[LDA] AgNi2Sn [P4/mmm]: formation energy per atom = -0.07 eV atom⁻¹
[PBEsol] Y₂AgCu [#123]: formation energy per atom = -0.26 eV atom⁻¹
[rVV10] CaCuB [#187]: formation energy per atom = 0.13 eV atom⁻¹
[SevenNet-0 (machine-learned potential)] Sr₂ZrSnO₆ [#6]: formation energy per atom = -2.67 eV atom⁻¹
[HSE06] SrCu₅ [#216]: formation energy per atom = 0.05 eV atom⁻¹
[r²SCAN+D3(BJ)] La₂RuPd [#38]: formation energy per atom = -0.51 eV atom⁻¹
[MACE-MPA-0 (machine-learned potential)] Ca6Pd2SbAu3 [Immm]: formation energy per atom = -0.79 eV atom⁻¹
[PBEsol] BaZrN₂ [#129]: formation energy per atom = -1.45 eV atom⁻¹